DFT results

harmonic transition-state theory on RPBE//rev-vdW-DF2 run on elementary step CH3NC(CH2)NCH2* → CH3NC(CH2)N* + CH2* over Al/Cu-terminated CuAl2(101) (θ phase) (remark: a lower minimum than the products' lies just after the saddle) finished: lg(k_rev/s⁻¹) at 300 °C, site-normalised, unit coverages = 0.4
harmonic transition-state theory on optB88-vdW//rev-vdW-DF2 run on reaction Pt(CH3)3(Cp)* + H* → Pt(CH3)2(Cp)* + CH4* on Pt(111) (remark: the same calculation in rev-vdW-DF2 missed its lab check on barriers; an adsorbate's ring lies on the surface, and has nearly left its metal) finished: lg(k_rev/s⁻¹) at 300 °C, site-normalised, unit coverages = -17.6
harmonic transition-state theory on rev-vdW-DF2 run on the reaction RuH2(PF3)2* → RuH2(PF3)* + PF3* on Al/Ru-terminated RuAl(110) (remark: this method missed its lab check on barriers; a ligand is bound by another atom than usual) finished: lg(k_rev/s⁻¹) at 300 °C, site-normalised, unit coverages = 8.2
harmonic transition-state theory on optB88-vdW//rev-vdW-DF2 run on reaction Ir(C2H4)2(Cp)* → Ir(cyclo[CCHCHCHCH])(C2H4)2* + H* on Ir(111) (remark: the same calculation in rev-vdW-DF2 missed its lab check on barriers; an adsorbate's ring lies on the surface, and has nearly left its metal; the barrier may be too low, as DFT didn't follow the whole path; no saddle, as the path falls straight to the products) finished: lg(k_rev/s⁻¹) at 300 °C, site-normalised, unit coverages = -10.4
harmonic transition-state theory on r2SCAN+rVV10//rev-vdW-DF2 run on surface reaction SiH2I2* → SiHI2* + H* over PtSi(011), Si-terminated, axes b < a < c, with a preadsorbed F density of 5.1 per nm², A = 1.58 nm² (remark: the same calculation in rev-vdW-DF2 missed its lab check on clean surfaces' barriers) finished: lg(k_rev/s⁻¹) at 300 °C, site-normalised, unit coverages = 8.1
harmonic transition-state theory on r2SCAN+rVV10//rev-vdW-DF2 run on the reaction Ru(PF3)3* → Ru(PF3)2* + PF3* on Ru(0001) (remark: the same calculation in rev-vdW-DF2 missed its lab check on barriers; a ligand is bound by another atom than usual; an earlier saddle may be higher) finished: lg(k_rev/s⁻¹) at 300 °C, site-normalised, unit coverages = 6.5
harmonic transition-state theory on r2SCAN+rVV10//rev-vdW-DF2 run on the reaction SiH2Cl2* → SiHCl2* + H* on Si-terminated Mo3Si(110) precovered with 7.4 Br per nm², 1.35 nm² cell (remark: the same calculation in rev-vdW-DF2 missed its lab check on clean surfaces' barriers; an adsorbed state may be short-lived; the saddle has no imaginary mode on a rigid slab; the layer rearranges into a higher form than its reference, and a lower one may exist) finished: lg(k_rev/s⁻¹) at 300 °C, site-normalised, unit coverages = 11.4
harmonic transition-state theory on RPBE//rev-vdW-DF2 run on transfer of one iodine atom from SiH2I2* to the surface, leaving SiH2I*, on CoSi(100) (Co/Si-terminated, 3.4 preadsorbed CH2CHCH2/nm²), A = 1.17 nm² (remark: the layer rearranges into a higher form than its reference, and a lower one may exist; the barrier may be too high, as the path starts above the reactants' lowest state) finished: lg(k_rev/s⁻¹) at 300 °C, site-normalised, unit coverages = -0.2
harmonic transition-state theory on rev-vdW-DF2 run on the reaction cyclo[CCCHCHCHCH]* → cyclo[CCCCHCHCH]* + H* on Si-terminated tetragonal WSi2(112) precovered with 14.5 Si per nm², 1.24 nm² cell (remark: this method missed its lab check on clean surfaces' barriers; the surface itself rearranges; the layer rearranges into a lower form than its reference; the barrier may be far too high, as the path may not begin at the reactant's lowest pose; the search may have missed a lower arrangement of the layer) finished: lg(k_rev/s⁻¹) at 300 °C, site-normalised, unit coverages = -2.8
harmonic transition-state theory on rev-vdW-DF2 run on TiSi2(131) surface step SiBr2I(ad) → SiBrI(ad) + Br(ad) (Strukturbericht C54, Si/Ti-terminated, cell edges a < b < c) (remark: this method missed its lab check on barriers; a bond is so stretched that an adsorbate may be little more than its pieces) finished: lg(k_rev/s⁻¹) at 300 °C, site-normalised, unit coverages = 1.1
harmonic transition-state theory on rev-vdW-DF2 run on elementary step Ni(cyclo[CCHCHCHCH])(CH2CHCH2)* → Ni(CH2CHCH2)* + cyclo[CCHCHCHCH]* over Ni2Al3(10-11) with Al termination (remark: this method missed its lab check on barriers) finished: lg(k_rev/s⁻¹) at 300 °C, site-normalised, unit coverages = 7.0
harmonic transition-state theory on RPBE//rev-vdW-DF2 run on Langmuir–Hinshelwood step SiH4* + Cl* → SiH3* + HCl* on the (321) surface of Mo precovered with 7.2 Cl per nm², A = 1.11 nm² (remark: the barrier may be far too high, as the path may not begin at the reactant's lowest pose; the layer rearranges into a higher form than its reference, and a lower one may exist; the path's real top is probably higher; a lower path, on which other bonds change too, may exist; only an estimate, as no saddle converged) finished: lg(k_rev/s⁻¹) at 300 °C, site-normalised, unit coverages = -17.0